Computed values

BePb3S4 (I-42m) by HSE -> mean electron effective mass 0.79 m_e
Ba2SrPbS4 (P2/m), in the Ba2SrCaS4 lattice by LDA (remark: doubtful) -> mean electron effective mass 0.42 m_e
SrAg2Te2 (C2/c) by GGA-PBEsol -> mean electron effective mass 0.34 m_e
ordered Hf0.5Ti0.5SiC2 (P3m1) by LDA -> mean electron effective mass 0.60 m_e